Simulation summary

La₂CoPtC (space group P4/mmm), constrained to the La₂CoAuC lattice / HSE (remark: doubtful) / stiffness matrix element C44: 15.29 GPa / VRH Poisson's ratio: 0.289 / isotropic aggregate V_P: 3.307 km/s / speed of sound (shear waves, polycrystal): 1.800 km/s / Debye temperature derived from elastic moduli: 217.3 K
NbPd₉Au₂ (space group I4/mmm) / MACE-MPA-0 (machine-learned potential) / stiffness matrix element C44: 84.90 GPa / VRH Poisson's ratio: 0.338 / isotropic aggregate V_P: 4.376 km/s / speed of sound (shear waves, polycrystal): 2.167 km/s / Debye temperature derived from elastic moduli: 287.5 K
Fe₃Rh₂ (space group P4/mmm) / MACE-MPA-0 (machine-learned potential) / stiffness matrix element C44: 116.7 GPa / VRH Poisson's ratio: 0.335 / isotropic aggregate V_P: 5.659 km/s / speed of sound (shear waves, polycrystal): 2.819 km/s / Debye temperature derived from elastic moduli: 397.0 K
BaMoPO6 (space group P312) / MACE-MPA-0 (machine-learned potential) / stiffness matrix element C44: 32.26 GPa / VRH Poisson's ratio: 0.319 / isotropic aggregate V_P: 5.674 km/s / speed of sound (shear waves, polycrystal): 2.927 km/s / Debye temperature derived from elastic moduli: 402.7 K
W2CoNi4Cu (space group P4/mmm) / SevenNet-0 (machine-learned potential) / stiffness matrix element C44: 88.58 GPa / VRH Poisson's ratio: 0.368 / isotropic aggregate V_P: 5.434 km/s / speed of sound (shear waves, polycrystal): 2.480 km/s / Debye temperature derived from elastic moduli: 362.1 K
Co₂NiAl₅ (space group R3̄m) / MACE-MPA-0 (machine-learned potential) / stiffness matrix element C44: 40.85 GPa / VRH Poisson's ratio: 0.331 / isotropic aggregate V_P: 6.377 km/s / speed of sound (shear waves, polycrystal): 3.205 km/s / Debye temperature derived from elastic moduli: 444.6 K
Zr₅Ru₄In (space group P4/mmm) / r²SCAN / stiffness matrix element C44: 67.81 GPa / VRH Poisson's ratio: 0.307 / isotropic aggregate V_P: 5.284 km/s / speed of sound (shear waves, polycrystal): 2.788 km/s / Debye temperature derived from elastic moduli: 352.2 K
Hf₂AlC (space group P6₃/mmc), constrained to the Ta₂AlC lattice / PET-MAD-S 1.6 (machine-learned potential) / stiffness matrix element C44: 145.0 GPa / VRH Poisson's ratio: 0.243 / isotropic aggregate V_P: 5.865 km/s / speed of sound (shear waves, polycrystal): 3.419 km/s / Debye temperature derived from elastic moduli: 465.4 K
Au₂Cu₃ (space group R3̄m) / SevenNet-l3i5 (machine-learned potential) / stiffness matrix element C44: 37.79 GPa / VRH Poisson's ratio: 0.406 / isotropic aggregate V_P: 3.620 km/s / speed of sound (shear waves, polycrystal): 1.444 km/s / Debye temperature derived from elastic moduli: 199.0 K
Co₆BSn₂ (space group P6̄2m) / PET-OMat-S (machine-learned potential) / stiffness matrix element C44: 59.02 GPa / VRH Poisson's ratio: 0.372 / isotropic aggregate V_P: 4.727 km/s / speed of sound (shear waves, polycrystal): 2.134 km/s / Debye temperature derived from elastic moduli: 308.2 K
Ca₂Mg₅Si₃ (space group P4mm) / PET-MAD-S 1.6 (machine-learned potential) / stiffness matrix element C44: 33.01 GPa / VRH Poisson's ratio: 0.216 / isotropic aggregate V_P: 6.644 km/s / speed of sound (shear waves, polycrystal): 4.000 km/s / Debye temperature derived from elastic moduli: 465.4 K
LiTaTe₂ (space group P6₃/mmc) / SevenNet-0 (machine-learned potential) / stiffness matrix element C44: 19.09 GPa / VRH Poisson's ratio: 0.337 / isotropic aggregate V_P: 3.077 km/s / speed of sound (shear waves, polycrystal): 1.527 km/s / Debye temperature derived from elastic moduli: 178.8 K
Zn₇MgSe₇Te (space group P3m1) / PET-OMAD-S (machine-learned potential) / stiffness matrix element C44: 19.28 GPa / VRH Poisson's ratio: 0.319 / isotropic aggregate V_P: 4.149 km/s / speed of sound (shear waves, polycrystal): 2.141 km/s / Debye temperature derived from elastic moduli: 249.0 K
La₄In₂O (space group I4/mmm) / MACE-MPA-0 (machine-learned potential) / stiffness matrix element C44: 13.47 GPa / VRH Poisson's ratio: 0.322 / isotropic aggregate V_P: 3.510 km/s / speed of sound (shear waves, polycrystal): 1.800 km/s / Debye temperature derived from elastic moduli: 194.2 K
LiNbRuSi (space group F4̄3m) / r²SCAN / stiffness matrix element C44: 129.8 GPa / VRH Poisson's ratio: 0.285 / isotropic aggregate V_P: 6.752 km/s / speed of sound (shear waves, polycrystal): 3.699 km/s / Debye temperature derived from elastic moduli: 513.8 K
Ca₂PdAu₃In₂ (space group P3m1) / MACE-MPA-0 (machine-learned potential) / stiffness matrix element C44: 24.48 GPa / VRH Poisson's ratio: 0.320 / isotropic aggregate V_P: 3.162 km/s / speed of sound (shear waves, polycrystal): 1.626 km/s / Debye temperature derived from elastic moduli: 191.9 K